Within r²SCAN, Rh (#63) is found to have a bulk elastic modulus of 274 GPa. In experiments on Rh (Fm-3m), the bulk modulus is 270.4 GPa (298 K, isothermal).
Within r²SCAN+rVV10, AlV(P2O7)2 (#2) is found to have a calculated density of 2.95 g/cm^3, an energy relative to the most stable decomposition products of 28 meV/atom and a crystal binding energy relative to isolated atoms of 5.64 eV per atom.
YScS3 (#62) was studied in r²SCAN, where its heat of formation equals -2.30 eV per atom.
Within rev-vdW-DF2, W2Ge (#129) is found to have a calculated density of 15.68 g/cm^3, an energy relative to the most stable decomposition products of 50 meV/atom and a density of states at the Fermi energy of 0.23 per eV per atom.
Within r²SCAN+U, Cu2Ti3O8 (#12) is found to have a largest local moment of 0.71 μB, a magnetization of 0.00 T and a min(E_non-FM) − EFM of -5 meV per magnetic atom.
The (110) surface of Ca3Y3Al2 (Im-3m) was studied in r²SCAN, where its E_surf equals 0.80 J/m2.
Within HSE, LaYO2F2 (#160) is found to have a magnetic moment of 0.00 μB/atom.
Within r²SCAN, Zr8Ru2N5 (P-3m1) (remark: the magnetic order is undecided) is found to have a magnetic moment of 0.02 μB/atom.
Within r²SCAN, ordered Hf0.5Ti0.5Fe (#123) is found to have a volume per atom of 14.0 Å^3/atom.
Within r²SCAN, the LiAgZn4Al2O8 (001) surface (#14) is found to have an ionization potential of 5.76 eV.
PbZrO4 (#13) was studied in r²SCAN, where its volume per atom equals 13.1 Å^3/atom.
ordered Ga1.5Al0.5O3 (#11) was studied in r²SCAN, where its shear modulus G equals 86 GPa and its elastic modulus (E) equals 223 GPa.